| Crystal | Symmetry | Case | Method | Remark | EA [eV] |
|---|---|---|---|---|---|
| HfZrSn2S8 | I-4m2 | (100) surface, 4.2 Å film | DFT (r2SCAN) | - | 4.3 |
| ordered W0.5Mo0.5STe | - | neutral missing W atom in a sheet, 36 atoms per supercell | DFT (LDA) | doubtful | 4.5 |
| K3ReH6 | Fm-3m | (110) surface, 9.0 Å film | TASK | - | 0.9 |
| ZnGaNO | Pmc21 | (010) surface, 5.6 Å film | DFT (PBEsol) | - | 4.4 |
| OsKF6(11-20) slab | #148 | film 11.3 angstroms in thickness | optPBE-vdW | - | 6.4 |
| Al2CaO4(010) slab | #11 | film 3.8 angstroms in thickness | DFT (LDA) | - | 1.7 |
| α-UO3(10-10) slab | #164 | film 16.3 angstroms in thickness | r²SCAN+D3(BJ) | - | 5.6 |
| K3NbSe2Te2 | Fmm2 | (110) surface, 12.1 Å film | hybrid DFT (HSE06) | - | 3.5 |